Q: What does r²SCAN+rVV10 give for MoCl5 adsorbed on a full inhibitor layer of acetylacetone (enol) (bound by Hacac → C5H7O2* + ½ H2; 3.4 per nm²), less one molecule per cell, on pristine TiN(100) (1.78 nm² of surface per supercell)?
A: The nearest-neighbour distance from the molecule's Cl to surface Ti is 2.45 Å, the height of the precursor Mo atom above the topmost heavy atom of the undisturbed layer is -0.3 Å and the net Bader charge on the adsorbed molecule is -1.52 e.